compound; space group; theory; ⟨μ_spin(Fe)⟩ including induced moments [μ_B]; ⟨μ_spin(V)⟩ including induced moments [μ_B]
potassium iron vanadium sulfide KFeVS3; P21/m, no. 11; DFT-r2SCAN; 3.57; 1.91